Formula	Case	Functional	Remark	Core-level Ga 2p binding-energy shift (relative to its element's mean in the defect-free film) [eV]
low-density non-crystalline InGaZnO4 (mass density 4.75 g/cm³)	Ga atom (with a share of the trapped electrons; neighbours O at 1.82, 1.88 and 1.90 Å; nearest metal Zn at 2.59 Å; 1.62 Å from the defect) at an O vacancy (charge 0; the missing O was bonded to 2 Ga and 1 Zn; nearest metals Zn at 1.3 Å, Ga at 1.6 Å, Ga at 1.7 Å, Ga at 3.5 Å and In at 3.8 Å)	r²SCAN ΔSCF	not checked against measurements; a learned potential made the glass	-0.32